Computed values

compound; symmetry; case; method; remark; work function φ [eV]; measured
Ag3Zr4(100) surface; I4/mmm, #139; 8.4 Å film; v2-sregTM; -; 3.53; -
L21 Co2CrGe(110) surface; -; 8.0 Å film; HSE06 hybrid DFT; doubtful; 4.40; -
Cu2NiCo2(10-11) surface; R-3m, #166; 6.4 Å film; vdW-DF2; -; 4.46; -
In2CuLa; -; (001)-oriented film, about 11 Å thick (on the ordered crystal's own axes); r2SCAN meta-GGA; -; 4.08; -
TiHf2C2(001) surface; C2/m, #12; 11.7 Å film; DFT (PBEsol); -; 2.94; -
AlCu6(11-20) surface; R-3m, #166; 5.2 Å film; HSE06 hybrid DFT; doubtful; 4.16; -
Cu4Mg2Ca(100) surface; I4/mmm, #139; 6.6 Å film; r2SCAN meta-GGA; -; 4.09; -
Ba4AuAg2; C2/m; (110) surface, 13.8 Å film; HSEsol; -; 2.37; -
HfZr2Ti2N5; Immm; (001) surface, 15.6 Å film; WC; -; 2.42; -
AuSr2(001) surface; Pnnm, #58; 11.2 Å film; BLYP; -; 2.47; -
PdLaSb2; -; (100)-oriented film, about 9 Å thick; optPBE-vdW; -; 3.92; -
Al8Mo3(100) surface; C2/m, #12; 13.5 Å film; r2SCAN meta-GGA; -; 4.08; -
B1 neptunium monosulfide(001) surface; -; 8.1 Å film; DFT (PBEsol); -; 2.86; -
PtSi (platinum silicide); I4/mcm, #140; (101) facet, 8.0 Å film; DFT-LDA; -; 4.94; PtSi (Pnma): work function 4.97 eV
Ga2Cu2ScMg(11-20) surface; P-3m1, #164; 8.5 Å film; HSE06 hybrid DFT; -; 4.16; -
PdPt4Fe5(110) surface; P2/m, #10; 9.2 Å film; DFT (PBEsol); -; 4.81; -
GaAu2Te3(010) surface; Cc, #9; 19.7 Å film; TASK; -; 5.02; -
InCaSrN(110) surface; Cmcm, #63; 10.6 Å film; MS-PBEl; -; 2.45; -
Ti3ZrN2(010) surface; Amm2, #38; 10.4 Å film; DFT-LDA; -; 3.65; -
NiIr2(001) surface; Immm, #71; 11.7 Å film; rev-vdW-DF2; -; 4.96; -
BaZnAl3; I-4m2; (100) surface, 6.7 Å film; r²SCAN+SOC; -; 3.41; -
Ni2CoMoSi5(010) surface; Imm2, #44; 3.8 Å film; r2SCAN meta-GGA; -; 4.76; -
LaZr2Ga2; I4/mmm; (100) surface, 8.5 Å film; r²SCAN+SOC; -; 3.35; -
IrCo2Ni; P-6m2; (11-20) surface, 5.2 Å film; r2SCAN meta-GGA; -; 4.65; -
Ta3HfC2As2(11-20) surface; P3m1, #156; 5.0 Å film; r2SCAN meta-GGA; -; 4.23; -
Pt2ZrHfLa2(001) surface; Ibam, #72; 7.0 Å film; DFT (PBEsol); -; 3.17; -
In2NiPt3La2(11-20) surface; P3m1, #156; 11.4 Å film; optB88-vdW; -; 3.30; -
Ni2UAs2(100) surface; P4/nmm, #129; 4.1 Å film; PBEsol+SOC; doubtful; 4.47; -
Sc4TiSb5; -; (001) film, about 14 Å thick ({100} on the underlying cubic axes); DFT (PBEsol); -; 4.21; -
Zn2Cu3Mg(10-10) surface; P6_3/mmc, #194; 7.2 Å film; r2SCAN meta-GGA; -; 4.43; -
BiInRh(110) surface; F-43m, #216; 16.0 Å film; r²SCAN+SOC; -; 4.36; -
Ni3Al (trinickel aluminide); Pmmn, #59; (001) facet, 8.6 Å film; SCAN+rVV10; -; 4.98; -